Simulation summary

Task: estimate the DFT-r2SCAN result for ZrO$_{2}$ in the polar orthorhombic phase (space group Pca2_1, No. 29) with uncompensated V_O on 3.12% of O sites ((111) film at 0% biaxial strain, Zr32O62 cell, single domain, axis 1 the long one and 3 along the polarization as counted from fluorite) (remark: not checked against measurements).
Answer: elastic stiffness constant C$_{11}$ 355 GPa, elastic stiffness constant C$_{22}$ 371 GPa, elastic stiffness constant C$_{33}$ 345 GPa, elastic stiffness constant C$_{23}$ 118 GPa, elastic stiffness constant C$_{13}$ 103 GPa and elastic stiffness constant C$_{12}$ 140 GPa